{"compound": "amorphous SiO2 with 4.1 OH per nm²", "system": "C atom (in C8H11O2Si; bonded to 3 H and O; one of 2 alike) of the adsorbed product of the step O-H* + SiPh(OMe)3 → O-SiPh(OMe)2* + MeOH, coverage 0.69 per nm²", "method": "HSE06 ΔSCF on r2SCAN+rVV10 geometries", "remark": "not checked against measurements; one small patch, and a learned potential made the glass; the surface is metastable, as it has a lower form; the product may have lower forms", "C 1s XPS binding-energy shift relative to C bonded to 3 H and O in gas-phase PTMS (phenyltrimethoxysilane) [eV]": 0.30}